r2SCAN gives Gd-doped wurtzite Ga$_{0.75}$Sc$_{0.25}$N with Gd on 2.08% of cation sites (stress-free, Ga$_{35}$Sc$_{12}$GdN$_{48}$ SQS supercell, one configuration) (remark: the same calculation in r2SCAN+rVV10 missed its lab check) an in-plane optical dielectric constant (perpendicular to c) of 5.73 and a high-frequency dielectric constant parallel to the c axis of 5.86.